Calculated properties

Formula; Case; Method; Remark; Shortest bond from adsorbate Sc to surface Sc [Å]; Shortest bond from adsorbate N to surface Sc [Å]; Shortest bond from adsorbate C to surface Sc [Å]; Shortest bond from adsorbate H to surface Sc [Å]; Longest Sc-N bond length within the adsorbate [Å]; Longest C-N bond length within the adsorbate [Å]
Sc(Me-amd)Cp2 adsorbed on Al/Sc-terminated Al3Sc(111) precovered with 10.3 Sc per nm²; 2.03 nm² cell, Me-amd: N,N'-dimethylacetamidinate; rev-vdW-DF2; "the program warned about an electronic state; an adsorbate's ring lies on the surface, and has nearly left its metal; an adsorbed state may be short-lived; it may split as it lands"; 3.37; 2.09; 2.33; 2.06; 2.27; 1.48